[r2SCAN+rVV10] a-InGaZnO₄, reaction Ga-O + CH3OH → Ga-OCH3 + H-O of one molecule with one Ga-O bond, at one 1.91 Å bond picked for a low transition state, with the attacked Ga bonded to 5 O, and the leaving O to 2 Ga and 1 In at angles of 104° and 105° to the bond (remark: barely checked against measurements; a learned potential made the glass; other bonds change too; probably about 0.2 eV too low, to judge by coupled cluster on molecules; the search is unsure in glasses with a metal; includes the molecule's move from another atom, where it may react more easily): barrier to reaction from the molecule's energetically most favourable state beside the bond = 0.20 eV
[HSE06-D3(BJ)//r2SCAN+rVV10 with a ωB97M-V cluster correction] H/Si(110) at a coverage of one H on every top-layer Si atom, etch step Br2(g) → Br (held as an anion, near the surface but with no covalent bond to it) + Br (on the site's own Si and its neighbour Si), with the surface's Si-Si (the named bond) parted (the first reaction of Br2 near the Si-Si chain bond of (*Si)(*SiH)SiBr2; once the site has reacted with 1 HBr), 1.25 nm² cell (remark: r2SCAN+rVV10 missed its lab check on barriers; another bond may react more easily): ΔE‡ relative to the adsorbed reactants = 0.95 eV, transition-state energy relative to the separated reactants = 0.63 eV, reverse barrier height = 0.56 eV, ΔE‡_overall (maximum of E_j − E_i with state j after state i) = 0.95 eV
[rev-vdW-DF2//r2SCAN+rVV10] Ti(0001) with a terrace Br density of 0.8 per nm², etch step *Ti + *Br → TiBr(g) (the Ti is an adatom, and takes Br from the terrace), 1.19 nm² cell (remark: not checked against measurements; its electronic state is in doubt; r2SCAN+rVV10's magnetism here may be an artefact; the saddle may be that of another motion): activation energy E_a = 0.10 eV, reverse barrier height referenced to the adsorbed products = 0.10 eV
[RPBE//r2SCAN+rVV10] TiN(111), with a full layer of NH in the places of the next N, reaction N-H* + TiI4 → N-TiI3* + HI (first ligand exchange), 0.93 nm² cell (remark: r2SCAN+rVV10 missed its lab check on barriers; a higher saddle may lie on the way; crowded by its periodic images; no saddle was found): barrier height with respect to the start of the path = 0.40 eV
[r2SCAN+rVV10] bare Ag(111), etch step ClF3(g) → ClF2 (on 3 Ag) + F (on 3 Ag) (ClF3 breaking its Cl-F bond), 1.15 nm² cell (remark: not checked against measurements; no saddle was found): reaction barrier with respect to the path's starting point = 0.00 eV
[HSE06-D3(BJ)//r2SCAN+rVV10 with a CCSD(T) cluster correction] (100) surface of Si₀.₅Ge₀.₅ in the 2×1 reconstruction with one H at each end of every dimer, etch step (*Ge)(*Si)Ge(OH)2 + H2O(g) → (*Ge)Ge(OH)3 + *SiH (H2O breaking the Ge-Si back bond; once the site has reacted with 1 H2O), at the Ge that starts bonded to O at 1.79, O at 1.80, Si at 2.40 and Ge at 2.44 Å, whose 2.40 Å bond breaks, 1.22 nm² cell (remark: r2SCAN+rVV10 missed its lab check on barriers; one random arrangement of the alloy): ΔE‡ relative to the adsorbed reactants = 1.92 eV, transition-state energy relative to the separated reactants = 1.48 eV, reverse barrier height = 1.44 eV
[RPBE//r2SCAN+rVV10] clean m-ZrO₂(1̄11), ligand transfer O* + BBr3 → O-BBr2* + Br*, which hands Br to a top Zr atom (originally bonded to 6 O), 1.33 nm² cell (remark: not checked against measurements; a higher saddle may lie on the way; the ligand ends on another atom; the saddle covers only a later part of the step): intrinsic barrier from the adsorbed state = 0.02 eV, transition-state energy relative to the separated reactants = -1.44 eV
[RPBE//r2SCAN+rVV10] pristine wurtzite ZnO(101̄0), reaction Sn(NMe2)4 → Sn(NMe2)3* + NMe2* (dissociative adsorption), 1.34 nm² cell (remark: r2SCAN+rVV10 missed its lab check on barriers; a lower path may exist; crowded by its periodic images; the saddle may be that of another motion): forward reaction barrier from the adsorbed state = 1.38 eV, transition-state energy relative to the separated reactants = 0.80 eV
[RPBE//r2SCAN+rVV10] hydroxylated (0001) surface of hexagonal La₂O₃ with 10.0 OH groups per nm², reaction O-La(iPrCp)2* + H2O → O-La(iPrCp)(OH)* + iPrCpH (co-reactant's ligand exchange; following O-H* + La(iPrCp)3 → O-La(iPrCp)2* + iPrCpH; the grafted La is bonded to one O and two OH of the surface), 1.20 nm² cell (remark: r2SCAN+rVV10 missed its lab check on barriers; the barrier may be largely the molecule's release from another site): forward reaction barrier from the adsorbed state = 0.58 eV, transition-state energy relative to the separated reactants = 0.41 eV, E_b,rev referenced to the adsorbed products = 0.28 eV
[rev-vdW-DF2//r2SCAN+rVV10] H-precovered AlN(0001), reaction site excepted, reaction InCH3(g) + NH2* → NH(InH(CH3))* (insertion in a surface bond) at a surface Al atom, H on three top atoms in four, a neighbouring Al bears H, 1.00 nm² cell (remark: not checked against measurements; a higher saddle may lie on the way; a lower path may exist; the path was followed in a higher electronic state; the surface rearranged as it relaxed): forward reaction barrier from the adsorbed state = 2.84 eV, transition-state energy relative to the separated reactants = 0.63 eV, activation energy of the reverse reaction = 1.73 eV
[r2SCAN+rVV10] Ge(111), with one H on each top Ge atom, etch step (*Ge)Ge(OH)3 + HCl(g) → *GeH + GeCl(OH)3(g) (HCl breaking the last Ge-Ge back bond), 1.25 nm² cell (remark: this method missed its lab check on barriers): ΔE‡ relative to the adsorbed reactants = 1.51 eV, transition-state energy relative to the separated reactants = 1.05 eV, reverse activation barrier with respect to the adsorbed final state = 1.33 eV
[RPBE//r2SCAN+rVV10] low quartz SiO₂(101̄0) with 7.6 vicinal silanols per square nanometre, etch step (*O)3SiF + HCl(g) → (*O)2SiClF + *OH (HCl breaking the Si-O back bond), 1.31 nm² cell (remark: r2SCAN+rVV10 missed its lab check on barriers): ΔE‡ relative to the adsorbed reactants = 2.58 eV, transition-state energy relative to the separated reactants = 2.48 eV, reverse barrier height = 1.90 eV
[HSE06-D3(BJ)//r2SCAN+rVV10 with a CCSD(T) cluster correction] (0001)-oriented β-Si₃N₄ covered by NH₂ and NH species at respective areal densities of 6.0 and 6.0 per nm², etch step (*N)2(*NH)SnF + HF(g) + H2O(g) → (*N)2SnF2···*NH2 + H2O(g) (HF adding across the Sn-N back bond (to *NH), with H2O as the proton's relay; Sn in place of the reacting Si atom), 1.50 nm² cell (remark: r2SCAN+rVV10 missed its lab check on barriers; a lower path may exist): ΔE‡ relative to the adsorbed reactants = 1.44 eV
[rev-vdW-DF2//r2SCAN+rVV10] hydroxylated anatase TiO2(001), with 4.7 terminal OH per nm², reaction O-H* + O-Ti(OH)3* → (O)2Ti(OH)2* + H2O (condensation; following O-H* + TiCl4 → O-TiCl3* + HCl and then O-TiCl3* + H2O → O-TiCl2(OH)* + HCl and then O-TiCl2(OH)* + H2O → O-TiCl(OH)2* + HCl and then O-TiCl(OH)2* + H2O → O-Ti(OH)3* + HCl; the grafted Ti is bonded to two O of the surface), 1.28 nm² cell (remark: not checked against measurements): reaction barrier = 0.37 eV, E_b,rev referenced to the adsorbed products = 0.08 eV
[r2SCAN+rVV10] (111) surface of diamond covered with hydrogen except at the reaction site, reaction PH3(g) → PH2* + H* (dissociative adsorption) at two neighbouring top atoms (bare C and bare C), 0.88 nm² cell (remark: this method missed its lab check on barriers; a spin crossing wasn't calculated; its electronic state is in doubt): forward reaction barrier from the adsorbed state = 0.03 eV, activation energy of the reverse reaction = 3.03 eV, overall barrier height, largest energy difference between any state and a later, higher one = 0.03 eV
[rev-vdW-DF2 on r2SCAN+rVV10 geometries] a-TiSi₂O₆, reaction Si-O + NH3 → Si-NH2 + H-O of one molecule with one Si-O bond, at the bond with the lowest transition state found (remark: barely checked against measurements; a learned potential made the glass; probably about 0.2 eV too low, to judge by coupled cluster on molecules; the search is unsure in glasses with a metal; includes the molecule's move from another atom, where it may react more easily): barrier to reaction from the molecule's energetically most favourable state beside the bond = 0.97 eV
[r2SCAN+rVV10] bare Cu(111), reaction AlMe* → Al* + Me* (further dissociation; following AlMe3 → AlMe2* + Me* and then AlMe2* → AlMe* + Me*; the grafted Al is bonded to three Cu of the surface), 0.88 nm² cell (remark: not checked against measurements): reaction barrier = 1.61 eV, activation energy of the reverse reaction = 0.22 eV
[RPBE//r2SCAN+rVV10] fluorinated monoclinic HfO₂(1̄11) surface at a F coverage of 18.3 nm⁻², ligand transfer F* + Si(CH3)3(NMe2) → NMe2* + SiF(CH3)3, which hands NMe2 to a top Hf atom (originally bonded to 5 F and 3 O), 1.31 nm² cell (remark: r2SCAN+rVV10 missed its lab check on barriers; a lower path may exist; the starting site has a lower form; the surface is metastable, as it has a lower form): intrinsic barrier from the adsorbed state = 1.28 eV, transition-state energy relative to the separated reactants = 1.83 eV, reverse barrier height referenced to the adsorbed products = 1.53 eV, overall barrier including desorption (largest rise from any state to a later one) = 1.83 eV
[ωB97M-V//r2SCAN+rVV10] rutile-type SnO₂(110) fluorinated to 4.7 terminal F and 4.7 bridging F per square nanometer, etch step *SnF + *O + HF(g) + H2O(g) → *SnF-F + *O-H + H2O(g), where F is shared with Sn and Sn (HF splitting its H-F bond over SnF and O, with H2O as the proton's relay), 1.29 nm² cell (remark: not checked against measurements; a barrierless path may exist; a higher saddle may lie on the way; sensitive to the slab's thickness; the products lie above the transition state; the saddle covers only a later part of the step): reaction barrier with respect to the path's starting point = 0.15 eV, transition-state energy relative to the separated reactants = -0.96 eV
[r2SCAN+rVV10] fivefold site of GaF₃(011̄2), ligand transfer F* + Ga(NMe2)3 → NMe2* + GaF(NMe2)2, which hands NMe2 to a top Ga atom (originally bonded to 5 F), 2.01 nm² cell (remark: this method missed its lab check on barriers; a higher saddle may lie on the way; a lower path may exist; the saddle may be that of another motion): intrinsic barrier from the adsorbed state = 1.34 eV, transition-state energy relative to the separated reactants = -2.30 eV, reverse barrier height referenced to the adsorbed products = 0.67 eV
[RPBE//r2SCAN+rVV10] clean (110) facet of InAs, etch step Br2(g) → Br (on 1 As) + Br (on 1 In) (Br2 breaking its Br-Br bond), 1.57 nm² cell (remark: not checked against measurements; a barrierless path may exist; the saddle may be that of another motion): ΔE‡ relative to the adsorbed reactants = 0.21 eV, transition-state energy relative to the separated reactants = -0.16 eV, reverse barrier height = 1.48 eV
[RPBE//r2SCAN+rVV10] GaAs(110):OH,H (one OH per top Ga, one H per top As), etch step *Ga + *OH + HF(g) + NH3(g) → *Ga-F + H2O(g) + NH3(g) (HF turning OH into H2O, with NH3 as the proton's relay), 1.35 nm² cell (remark: not checked against measurements; a lower path may exist; the surface is metastable, as it has a lower form): intrinsic barrier from the adsorbed state = 0.46 eV, transition-state energy relative to the separated reactants = -0.23 eV, reverse barrier height referenced to the adsorbed products = 0.37 eV, overall barrier including desorption (largest rise from any state to a later one) = 0.46 eV
[r2SCAN+rVV10] GaN(101̄0) fully covered by NH₂ on the top Ga sites and H on the top N sites, one per site, reaction NH2* + N2H4 → NHNH2* + NH3 (surface group's replacement), 0.99 nm² cell (remark: not checked against measurements; a lower path may exist): forward reaction barrier from the adsorbed state = 1.79 eV, transition-state energy relative to the separated reactants = 1.19 eV, E_b,rev referenced to the adsorbed products = 1.63 eV
[RPBE//r2SCAN+rVV10] bare InP (110) surface, reaction PH2C(CH3)3(g) → PHC(CH3)3* + H* (dissociative adsorption; PHC(CH3)3 goes to the In atom and H to the P atom) at two top atoms that face each other across a trough (bare In and bare P), 1.47 nm² cell (remark: r2SCAN+rVV10 missed its lab check on barriers): barrier height ΔE‡ referenced to the adsorbed reactant state = 0.64 eV, transition-state energy relative to the separated reactants = 0.36 eV, activation barrier for the reverse reaction = 0.15 eV
[RPBE//r2SCAN+rVV10] hydroxylated α-Al₂O₃(0001) surface (15.3 bridging OH nm⁻²), reaction O-H* + Si2Cl6 → O-Si(SiCl3)Cl2* + HCl (first ligand exchange; SiCl3 = trichlorosilyl), 1.37 nm² cell (remark: r2SCAN+rVV10 missed its lab check on barriers; a more strongly bound state lies off this path): E_a, largest rise from a local minimum to a saddle point = 1.08 eV
[rev-vdW-DF2//r2SCAN+rVV10] Al(111) surface, no adsorbates or surface termination groups, reaction SiCl4 → SiCl3* + Cl* (dissociative adsorption), 1.10 nm² cell (remark: r2SCAN+rVV10 missed its lab check on barriers): forward reaction barrier from the adsorbed state = 0.69 eV, transition-state energy relative to the separated reactants = 0.32 eV, activation energy of the reverse reaction = 1.52 eV, overall barrier height, largest energy difference between any state and a later, higher one = 0.69 eV
[rev-vdW-DF2//r2SCAN+rVV10] YF₃(010) slab, ligand transfer F* + TiCl4 → Cl* + TiFCl3, which hands Cl to a top Y atom (originally bonded to 8 F), 1.66 nm² cell (remark: r2SCAN+rVV10 missed its lab check on barriers; a higher saddle may lie on the way; a lower path may exist; the saddle may be that of another motion): intrinsic barrier from the adsorbed state = 0.54 eV, transition-state energy relative to the separated reactants = -0.19 eV, reverse barrier height referenced to the adsorbed products = 0.62 eV
[RPBE//r2SCAN+rVV10] amorphous AlOF, ligand transfer F* + SOCl2 → Cl* + SOFCl, which hands Cl to a top Al atom (originally bonded to 4 F and 2 O), 1.39 nm² cell (remark: r2SCAN+rVV10 missed its lab check on barriers; a higher saddle may lie on the way; a lower path may exist; one site of one small amorphous model; the barrier may be largely the molecule's release from another site; the starting site has a lower form): intrinsic barrier from the adsorbed state = 1.24 eV, transition-state energy relative to the separated reactants = 1.50 eV, backward barrier from an intermediate = -0.03 eV